DFT (r2SCAN) run on pyrochlore AgSbO₃, Ag 3d core electrons, reference: silver, in space group 225 finished: VBM-referenced binding energy (BE) = 366.66 eV, core-level shift = -1.64 eV, core-level shift in the initial-state approximation = -3.39 eV, relaxation contribution to the binding energy shift = 1.74 eV
DFT (r2SCAN) run on gamma-Mg₂GeO₄, Ge 3d core electrons, reference: germanium, in space group 227 finished: VBM-referenced binding energy (BE) = 28.81 eV, core-level shift = -0.55 eV, core-level shift in the initial-state approximation = -1.97 eV, relaxation contribution to the binding energy shift = 1.42 eV
DFT (r2SCAN) run on orthorhombic strontium oxide (SrO₂) (Pnma), Sr 3d core electrons, reference: strontium, in space group 225 finished: VBM-referenced binding energy (BE) = 132.17 eV, core-level shift = -2.03 eV, core-level shift in the initial-state approximation = -3.99 eV, relaxation contribution to the binding energy shift = 1.97 eV
r2SCAN+U run on tetragonal magnesium vanadium oxide (MgV₂O₄) (I4₁/a), V 2p3/2 core electrons finished: VBM-referenced binding energy (BE) = 514.63 eV
hybrid DFT (HSE06) run on tetragonal SrMnSbF (P4/nmm), F 1s core electrons finished: VBM-referenced binding energy (BE) = 683.91 eV
DFT (r2SCAN) run on cubic ordered InAs₀.₈₇₅P₀.₁₂₅ (F-43m), P 2p core electrons, reference: CoP, in space group 62 finished: VBM-referenced binding energy (BE) = 127.85 eV, core-level shift = -1.65 eV, core-level shift in the initial-state approximation = -1.83 eV, relaxation contribution to the binding energy shift = 0.18 eV
hybrid DFT (HSE06) run on B-Nb₂O₅ (C2/c), O 1s core electrons finished: VBM-referenced binding energy (BE) = 526.42 eV
DFT (r2SCAN) run on sulvanite-type Cu₃VTe₄ (P-43m), Te 3d core electrons, reference: NiTe2, in space group 164 finished: VBM-referenced binding energy (BE) = 572.55 eV, core-level shift = -0.07 eV, core-level shift in the initial-state approximation = -0.83 eV, relaxation contribution to the binding energy shift = 0.77 eV
DFT (r2SCAN) run on rhombohedral barium lutetium oxide (Ba₃Lu₄O₉) (R3), Ba 3d core electrons, reference: barium, in space group 229 finished: VBM-referenced binding energy (BE) = 778.62 eV, core-level shift = -1.88 eV, core-level shift in the initial-state approximation = -3.64 eV, relaxation contribution to the binding energy shift = 1.76 eV
hybrid DFT (HSE06) run on Ba6Ni5O15 (R32), Ba 3d5/2 core level finished: VBM-referenced binding energy (BE) = 773.39 eV
hybrid DFT (HSE06) run on MoO3 (Cmcm), O 1s core level finished: VBM-referenced binding energy (BE) = 527.08 eV
hybrid DFT (HSE06) run on α-B2O3 (P3121), O 1s core level finished: VBM-referenced binding energy (BE) = 527.81 eV
hybrid DFT (HSE06) run on rhombohedral BaZr(BO₃)₂ (R-3), Zr 3d5/2 core electrons finished: VBM-referenced binding energy (BE) = 178.51 eV
DFT (r2SCAN) run on tetragonal ordered Mg₀.₅Cd₀.₅Te (I-42d), Cd 3d core electrons, reference: cadmium, in space group 194 finished: VBM-referenced binding energy (BE) = 404.43 eV, core-level shift = -0.77 eV, core-level shift in the initial-state approximation = -1.69 eV, relaxation contribution to the binding energy shift = 0.93 eV
DFT (r2SCAN) run on zircon-type HfSiO₄, O 1s core electrons, reference: IrO2, in space group 136 finished: VBM-referenced binding energy (BE) = 528.65 eV, core-level shift = -1.35 eV, core-level shift in the initial-state approximation = -3.68 eV, relaxation contribution to the binding energy shift = 2.33 eV
hybrid DFT (HSE06) run on rhombohedral barium strontium tungsten oxide (Ba₂SrWO₆) (R-3), Ba 3d5/2 core electrons finished: VBM-referenced binding energy (BE) = 773.41 eV
DFT (r2SCAN) run on wurtzstannite Cu₂CdGeS₄, Cu 2p core electrons, reference: copper, in space group 225 finished: VBM-referenced binding energy (BE) = 932.31 eV, core-level shift = -0.39 eV, core-level shift in the initial-state approximation = -1.37 eV, relaxation contribution to the binding energy shift = 0.98 eV
hybrid DFT (HSE06) run on cubic ordered Cd₀.₇₅Zn₀.₂₅Se (P-43m), Cd 3d5/2 core electrons finished: VBM-referenced binding energy (BE) = 401.74 eV
DFT (r2SCAN) run on rhombohedral ordered Sn₀.₇₅Ge₀.₂₅Te (R3m), Ge 3d core electrons, reference: germanium, in space group 227 finished: VBM-referenced binding energy (BE) = 30.10 eV, core-level shift = 0.74 eV, core-level shift in the initial-state approximation = 0.81 eV, relaxation contribution to the binding energy shift = -0.07 eV
hybrid DFT (HSE06) run on rhombohedral yttrium scandium oxide (Y₃ScO₆) (R-3), O 1s core electrons finished: VBM-referenced binding energy (BE) = 525.96 eV
DFT (r2SCAN) run on B8 BaO, O 1s core electrons, reference: IrO2, in space group 136 finished: VBM-referenced binding energy (BE) = 527.10 eV, core-level shift = -2.90 eV, core-level shift in the initial-state approximation = -3.98 eV, relaxation contribution to the binding energy shift = 1.08 eV
hybrid DFT (HSE06) run on CdSiP₂ chalcopyrite, P 2p3/2 core electrons finished: VBM-referenced binding energy (BE) = 127.89 eV
DFT (r2SCAN) run on wurtzite MgTe (P6₃mc), Mg 2p core electrons, reference: magnesium, in space group 194 finished: VBM-referenced binding energy (BE) = 49.61 eV, core-level shift = 0.11 eV, core-level shift in the initial-state approximation = -1.00 eV, relaxation contribution to the binding energy shift = 1.11 eV
DFT (r2SCAN) run on Cu2Ga2SeS3 (C2), Se 3d core level, reference: 2H-NbSe2, in space group 194 finished: VBM-referenced binding energy (BE) = 54.48 eV, core-level shift = 1.38 eV, core-level shift in the initial-state approximation = 0.70 eV, relaxation contribution to the binding energy shift = 0.68 eV